Calculated properties

BaP3Pt3 (space group #223)
functional: DFT (r2SCAN)
reflectance (450 nm): 61 %
reflectance (550 nm): 72 %
reflectance (633 nm): 61 %
reflectance (650 nm): 60 %

Sc6Si2BiSe3 (space group C2/m)
functional: DFT (r2SCAN)
reflectance (450 nm): 39 %
reflectance (550 nm): 39 %
reflectance (633 nm): 43 %
reflectance (650 nm): 44 %

Ag3Ga5 (space group Imm2)
functional: DFT (r2SCAN)
reflectance (450 nm): 80 %
reflectance (550 nm): 82 %
reflectance (633 nm): 83 %
reflectance (650 nm): 82 %

BaAu11Ge (space group C2/m)
functional: DFT (r2SCAN)
reflectance (450 nm): 50 %
reflectance (550 nm): 62 %
reflectance (633 nm): 67 %
reflectance (650 nm): 67 %

CaPtSi2 (space group #63)
functional: DFT (r2SCAN)
reflectance (450 nm): 43 %
reflectance (550 nm): 44 %
reflectance (633 nm): 45 %
reflectance (650 nm): 46 %

ordered Ta0.75Nb0.25V2 (space group #156)
functional: DFT (r2SCAN)
reflectance (450 nm): 62 %
reflectance (550 nm): 64 %
reflectance (633 nm): 62 %
reflectance (650 nm): 61 %

Ni7SbSi2 (space group #139)
functional: DFT (r2SCAN)
reflectance (450 nm): 47 %
reflectance (550 nm): 57 %
reflectance (633 nm): 60 %
reflectance (650 nm): 61 %

La3Au2Si3 (space group Cmcm)
functional: DFT (r2SCAN)
reflectance (450 nm): 42 %
reflectance (550 nm): 46 %
reflectance (633 nm): 47 %
reflectance (650 nm): 47 %

BaCuBi2 (space group P4/nmm)
functional: r²SCAN+rVV10
reflectance (450 nm): 39 %
reflectance (550 nm): 27 %
reflectance (633 nm): 39 %
reflectance (650 nm): 44 %

AlMg5 (space group #189)
functional: DFT (r2SCAN)
reflectance (450 nm): 90 %
reflectance (550 nm): 89 %
reflectance (633 nm): 89 %
reflectance (650 nm): 89 %

Ca2Pt (space group Fm-3m)
functional: DFT (r2SCAN)
reflectance (450 nm): 66 %
reflectance (550 nm): 73 %
reflectance (633 nm): 65 %
reflectance (650 nm): 65 %

In2Pt3Rh (space group #26)
functional: DFT (r2SCAN)
reflectance (450 nm): 55 %
reflectance (550 nm): 59 %
reflectance (633 nm): 62 %
reflectance (650 nm): 62 %